Calculated properties

rev-vdW-DF2 predicts that the reaction Ni(cyclo[C(CHCH3)CHCHCHCH])(EtCp)* → Ni(EtCp)* + cyclo[C(CHCH3)CHCHCHCH]* on Al-terminated NiAl(100) (remark: this method puts whole depositions too far uphill; a bond is so stretched that an adsorbate may be little more than its pieces) has a ΔE_rxn (species adsorbed separately) of -0.78 eV. r2SCAN predicts that nitrogen vacancy near the Al2SiO5/GaN(0001) interface (0.8 Å into the GaN from interface 2, the N face, (000-1), of GaN against Al2SiO5, at a site bonded to 3 Ga + 1 Si, Fermi level at the VBM of GaN, against N2 molecules) (remark: one site in one model; not checked against measurements) has a ΔEf, charge state -1 of 6.16 eV and a ΔEf, charge state -2 of 9.65 eV. r2SCAN gives a calcium substitutional on indium in cubic indium sesquioxide (C2-symmetric In site, charge +1) a minimum principal value of the onsite force-constant tensor Φii of the calcium atom of 10.8 eV/Å², an on-site IFC of Ca (intermediate axis) of 14.5 eV/Å² and an on-site IFC of Ca (stiffest axis) of 17.0 eV/Å². LAK on r2SCAN geometries predicts that an O atom (bonded to 4 In; 3.26 Å from the defect) at an O vacancy with one H 4.4 Å away (charge -1; as H on metal; the missing O was bonded to 2 In and 2 Zn; the metals nearest to the vacant site are In at 1.8 Å, In at 2.0 Å, Zn at 2.2 Å, Zn at 3.2 Å and In at 3.5 Å) in In-Zn-O in the amorphous phase (In:Zn at. ratio 2:1) (remark: such values missed their lab check; a learned potential made the glass; the structure isn't a minimum in HSE06; it may ionize in a larger cell; metals trap two of the electrons, and in HSE06 such forms are almost never as stable as charge +1) has a ¹⁷O quadrupole coupling constant (C_Q) of -2.28 MHz. r2SCAN+rVV10 with PBEsol's Born charges and ε∞ predicts that the Ruddlesden-Popper phase Sr4Ti3O10 with 2 Ba substituted for Sr in a cell of 2 formula units (lowest arrangement found, stress-free, space group Cm, the ideal Ruddlesden-Popper cell's axes a ≤ b, single domain at 0 K and fixed strain) (remark: this method missed its lab check; functionals disagree on whether it's polar; seems to include a switch that may be irreversible; the cell is polar, so this may be a frozen ferroelectric's response) has an effective dielectric constant along the b axis over a ±1 MV/cm field range of 173, a ΔPb at 1 MV/cm (stiffer polarity) of 12.83 μC/cm2, an energy storage density at 1 MV/cm along b, in the stiffer direction of 4.53 J/cm³, a field-induced polarization at 1 MV/cm along b in the softer sense of 17.70 μC/cm2 and an ESD at 1 MV/cm along b (softer bias polarity) of 4.50 J/cm³. CCSD(T)//ωB97X-D3(BJ) predicts that the gas-phase dissociative ionization e⁻ + SbMe2(NEt2) → SbMe(NEt2) + CH3⁺ + 2 e⁻ (remark: not checked against measurements) has a thermodynamic threshold (T = 0 K) of 12.23 eV. r2SCAN with HSE06 band edges + a polaron self-interaction correction gives an yttrium substitutional on magnesium in magnesium aluminum oxide spinel (remark: less sure for a partly filled d or f shell; the host's gap may be too narrow; this method missed its lab check) an ε(+/0) − Ev of 6.86 eV and an Ec − ε(+/0) of 0.32 eV. rev-vdW-DF2 predicts that the reaction SiH3CH3* → CH3* + SiH3* on Si-terminated NiSi2(111) precovered with 5.2 CH2CHCH2 per nm² (1.15 nm² cell) (remark: this method missed its lab check on clean surfaces' barriers; the layer has a lower arrangement that the search missed; the barrier may be too high, as the path starts above the reactants' lowest state; the layer rearranges into a higher form than its reference, and a lower one may exist; the search may have missed a lower arrangement of the layer) has a TS energy vs. gas-phase reactant of 3.03 eV. r2SCAN gives an N dangling bond (backed by three Ga) near the interface of Si3N4 on the polar faces of Al0.25Ga0.75N (0.9 Å into the Al0.25Ga0.75N from interface 2, the N face, (000-1), of Al0.25Ga0.75N against Si3N4, total charge 0, reaction: N-H → bare N + H on a nearby anion) (remark: one path at one site in one model; only H's modes are counted; not checked against measurements) a ZPE correction to the forward barrier (H) of -0.147 eV, a zero-point vibrational energy (ZPVE) correction to the forward barrier height, deuterium case of -0.104 eV, a zero-point contribution to the barrier of the back reaction with hydrogen of -0.136 eV, a zero-point energy correction to the reverse barrier for deuterium of -0.096 eV, a ZPE correction to the reaction energy (H) of -0.011 eV and a ZPE correction to the reaction energy (D) of -0.008 eV. r2SCAN gives an O atom (bonded to 1 In, 2 Ga and 1 Zn; 3.53 Å from the defect) at an O vacancy (charge +2; the missing O was bonded to 2 Ga and 1 Zn; nearest metals Ga at 1.9 Å, Zn at 2.3 Å, Ga at 2.6 Å, Zn at 3.2 Å and Zn at 3.2 Å) in amorphous In-Ga-Zn oxide (In:Ga:Zn = 1:2:1) (remark: not checked against measurements; a learned potential made the glass; without the cell's charged background, about 0.2 eV higher per unit of positive charge; with the core hole its sign may differ) an initial-state ΔBE(O 1s) vs. the O mean in the defect-free film of 0.26 eV and an initial-state chemical shift of the O 1s XPS binding energy from the same atom's defect-free value of 0.23 eV. r2SCAN gives V substituting for Si at the Si core of a 90° Shockley partial in cubic SiC (silicon carbide) in #216 (Burgers vector 1/6⟨112⟩, line along ⟨110⟩, glide plane (111), core structure: glide set, with the double-period reconstruction, one defect per 12.3 Å of line) a nearest-neighbor distance of V in bulk, q = +1 of 1.92 angstrom and a Löwdin partial charge of V in the bulk for the +1 charge state of 1.18 e. rev-vdW-DF2 gives CH3CH2I(ads) on Cl-precovered Ru(0001) with an Cl areal density of 5.9 × 10^14 cm⁻² (1.02 nm² cell) a smallest bond length between I of the adsorbate and Ru of the surface of 2.69 angstrom, a maximum C-H bond length within the adsorbate of 1.10 angstrom, an intramolecular C–C bond length of the adsorbed species of 1.51 angstrom and a C–I bond length in the adsorbate of 2.21 angstrom. r2SCAN+rVV10 gives the etch step ClF(g) → Cl (on the site's neighbour Si and a further Si) + F (on the site's own Si), with the surface's Si-Si parted, and Si-Cl formed (the first reaction of ClF near the Si-Si dimer bond of (*Si)2(*SiCl)SiCl) on Si(100)-(2×1), with one Cl on each dimer atom (1.18 nm² cell) (remark: a ligand bridges two atoms, which the equation doesn't show) a Δμz per cell (surface with adsorbed products − initial surface, z pointing out of the surface) of -0.05 e Å. ωB97X-D3(BJ) predicts that the gas-phase reaction between Pt(CH3)2(CO)2 and NH2 yielding Pt(CH2)(CH3)(CO)2 and NH3 by abstraction has an entropy of activation at 298 K and 1 bar (doublet pathway, from separated reactants) of -139.5 J/(mol K) and a ΔZPE‡ (doublet, relative to separated reactants) of -2.1 kJ/mol. transition-state theory on PBEsol with r2SCAN+rVV10's prefactor gives a single Ni adatom on Al(111) with both in-plane lattice constants reduced by 1.5% (remark: not checked against measurements; the prefactor is assumed, and may be tenfold off) a Γex per path for adatom exchange with a surface atom at 25 °C of 14000 s⁻¹, a Γex per path for adatom exchange with a surface atom at 100 °C of 650000 s⁻¹, a Γex per path for adatom exchange with a surface atom at 250 °C of 5.2e+07 s⁻¹ and a Γex per path for adatom exchange with a surface atom at 400 °C of 5.9e+08 s⁻¹. r2SCAN+rVV10 predicts that the band of the Si-N stretch of NH bonded to Hf and Si (mixed with the motion of the slab's own bonds; twist of NH2 bonded to Hf and Si; 2 modes per cell) at the reacting site before the step N-Hf(NH2)(NMe2)2* + NH3 → N-Hf(NH2)2(NMe2)* + HNMe2 (earlier: Hf(NMe2)4 binds at N-H and loses NMe2 as HNMe2, then NH3 replaces the grafted group's NMe2 with NH2, releasing HNMe2) on β-Si3N4(0001) with 6.0 NH2 and 6.0 NH per nm² (1.5 nm² cell) (remark: such values missed their lab check in r2SCAN+rVV10) has an intensity-weighted average harmonic wavenumber of 889 1/cm. PBEsol ΔSCF on r2SCAN geometries gives an O atom (bonded to 1 Al at 1.86 Å and 2 Hf at 2.03 to 2.08 Å; 3.1 Å from the defect's centre; 2.0 Å into the monoclinic HfO2(001) from the electrode's outer plane) at Si on Ti's site (in the electrode's outer plane) in a stack of monoclinic HfO2(001) film with Ti3AlC(001) top and bottom electrodes (remark: atoms' shifts narrowly missed their lab check; one small model of the interface; atoms move off their sites; the stack's own moments are left out; the oxide's binding energies are probably too high) an O 1s XPS peak position in binding energy (EF = 0, calibrated to one measured peak) of 531.23 eV. r2SCAN ΔSCF on r2SCAN+rVV10 geometries predicts that a surface Zr atom (bonded to 6 O, and to N of the adsorbate; 1.3 Å below the adsorbate-free surface's top heavy atom) beside intact adsorbed BuNH2 on hydroxylated monoclinic ZrO2(-111), with 4.5 bridging OH per nm² (coverage 0.75 per nm²) (remark: its lab check passed, but had no case like this; its calibration, in a metal, may not carry over; a bond of the surface opens; less sure for a transition metal in a compound) has a Zr 3d5/2 core-level binding energy (CLBE, from the surface's pre-adsorption vacuum level, aligned to one measured peak) of 186.30 eV. HSE06 predicts that interstitial O near the interface of SiO2 on Si(001) (model 2) (5.7 Å into the amorphous SiO2 from interface 2, bonded to 1 O + 1 Si at charge 0, bonded to 2 Si at charge -2) (remark: one site in one model; this method missed its lab check) has a 0/-2 trap level above the silicon valence band edge of 0.69 eV, an E_CBM(Si) − ε(0/-2) of 0.44 eV, an ε(0/-2) − E_VBM, a-SiO2 of 4.42 eV and a CTL (0/-2) depth below the a-SiO2 CBM of 3.06 eV. RPBE predicts that cubic RuSi (ruthenium monosilicide) in #221 (under a constant hydrostatic pressure of 8 GPa, in tension along [111], other stresses relaxed, stress and strain counted from the hydrostatic state) (remark: past the first instability in r2SCAN) has a true stress at 40% elongation of 21.8 GPa. PBE0-D3(BJ)//ωB97X-D3(BJ) gives gaseous Ni(Me-amd)(SiH3) (Me-amd: N,N'-dimethylacetamidinate) (remark: the singlet is spin-contaminated, so the true gap may be twice this) a singlet–triplet energy difference (singlet minus triplet) of 28.1 kJ/mol. HSE06 ΔSCF on r2SCAN+rVV10 geometries predicts that a Cl atom (bonded to Mo; Cl-Mo 2.32 Å) of intact adsorbed MoO2Cl2 on GaN(10-10) with 1 ML of NH2 on Ga and 1 ML of H on N (1 ML = one per top-layer atom of that element) (coverage 1.01 per nm²) (remark: its lab check passed, but had no case like this) has a Cl 2p3/2 core-level binding energy (CLBE, from the surface's pre-adsorption vacuum level, aligned to one measured peak) of 202.66 eV. LDA on r2SCAN+rVV10 geometries predicts that a free-standing (111) slab of polar orthorhombic (Pca21) HfO2 with 10 cation layers (polar axis c, bare) (remark: not checked against measurements) has a ΔE_bulk of the parent phase relative to the m-phase (P21/c) of 48.6 meV per cation and a difference in vacuum energy level, positively poled face minus negatively poled face of -4.21 eV. LAK on r2SCAN geometries gives an In atom (bonded to 5 O; to 6 O without the defect; 2.42 Å from the defect) at an O vacancy (charge +2; the missing O was bonded to 2 In and 2 Zn; nearest metals Zn at 2.3 Å, Zn at 2.4 Å, In at 2.4 Å, In at 2.7 Å and Zn at 2.9 Å) in In-Zn-O in the amorphous phase (In:Zn at. ratio 1:5) (remark: such values missed their lab check, which had only other elements; a learned potential made the glass) a ¹¹⁵In quadrupolar coupling constant C_Q of 174 MHz. r2SCAN gives an O atom (bonded to 2 In and 1 Zn; 2.95 Å from the defect) at an O vacancy (charge +2; the missing O was bonded to 1 In and 3 Zn; nearest metals Zn at 2.2 Å, In at 2.2 Å, Zn at 2.3 Å, Zn at 2.3 Å and In at 2.8 Å) in amorphous 5:1:3 indium-gallium-zinc oxide (remark: not checked against measurements; a learned potential made the glass; without the cell's charged background, about 0.2 eV higher per unit of positive charge; with the core hole its sign may differ) an initial-state ΔBE(O 1s) vs. the O mean in the defect-free film of 0.05 eV and an initial-state chemical shift of the O 1s XPS binding energy from the same atom's defect-free value of 0.43 eV. r2SCAN ΔSCF on r2SCAN+rVV10 geometries gives a surface Al atom (bonded to 4 N; level with the adsorbate-free surface's top heavy atom) beside reacted F2 (split into 2 × F (on Al)) on clean AlN(10-10) (coverage 1.08 per nm²) (remark: its lab check passed, but had no case like this; other products may be lower) an Al 2p3/2 binding energy shift relative to the substrate peak of 0.30 eV, an initial-state contribution to the Al 2p3/2 core-level shift relative to the substrate peak of 0.07 eV and a screening component of the substrate-referenced aluminum 2p3/2 binding-energy shift of 0.23 eV. PBEsol gives the ledge along [1-12] on the (110)-oriented surface of cubic Ir (iridium) in #225 (unreconstructed, one layer high, from the vicinal (5 3 -1) surface with terraces 4.4 Å wide, for the Ir atom with 8 neighbours within 3.25 Å) an outward relaxation perpendicular to the vicinal surface relative to the bulk-terminated position of -0.10 angstrom, an average change from bulk in the lengths of bonds to neighboring atoms of -1.7 % and a centre of the occupied d band (εd − EF) of -3.11 eV. r2SCAN+rVV10 predicts that the etch step *AsH + HF(g) → F (on 1 Ga) + *AsH-H (HF splitting its H-F bond; once the site has reacted with 1 HF) on clean In0.5Ga0.5As(110) surface (1.46 nm² cell) (remark: its k-points omit Γ, so the gap may be too wide; the alloy is an ordered stand-in) has a highest occupied orbital energy of the initial slab on the absolute vacuum scale of -5.59 eV and a LUMO level of the slab before the etch step (E_vac = 0) of -3.93 eV. r2SCAN+rVV10 gives a gain peak (mostly the O-H stretch of OH bonded to Si) in the infrared difference spectrum (after less before, reacting groups only, field normal to the surface, 20 cm-1 line width) of the step Y-O-H* + HfCl4 → Y-O-HfCl3* + HCl (earlier: YCp3 binds at O-H and loses Cp as CpH, then H2O replaces the grafted group's Cp with OH, releasing CpH (twice)) on α-cristobalite SiO2(101) surface with 4.9 single silanol groups per nm² (1.6 nm² cell) (remark: not checked against measurements; one OH had gained or lost an atom beforehand, which the equation doesn't show; noisy force constants; the product may have lower forms) an IR intensity gained per cell (single-line equivalent at equal height) of 38 km/mol. DD-PBE0 on HSE06 geometries gives the hydrogen interstitial complexed with an aluminum substitutional on silicon in tetragonal ZrSiO4 (zirconium orthosilicate) in #141 (charge +1, spin 1/2, about C1 symmetry, nucleus: O with 1 Si at 1.63 Å and 2 Zr at 2.12 to 2.33 Å, 2.85 Å from the atom with the most spin) (remark: the sign means little, as η is near 1) a nuclear quadrupole coupling constant of ¹⁷O of 2.84 MHz. dielectric-dependent r2SCAN hybrid on r2SCAN geometries predicts that C dopant on the Ge lattice site at the Shockley partial with 90° between its line and Burgers vector in cubic Ge (germanium) in #227 (Burgers vector 1/6⟨112⟩, line along ⟨110⟩, glide plane (111), core structure: glide set, with the single-period reconstruction, one defect per 16.1 Å of line) (remark: the same calculation in r2SCAN missed its lab check in Si; an electronic state is unsure) has a defect–dislocation binding energy for q = 0, positive for attraction of 0.84 eV. CCSD(T)//ωB97X-D3(BJ) gives gas-phase negative ion formation via e⁻ + C2F5CH2OH → CF3CFCH2OH + F⁻ (parent molecule: 2,2,3,3,3-pentafluoro-1-propanol) (remark: not checked against measurements) a thermodynamic threshold (T = 0 K) of 1.73 eV.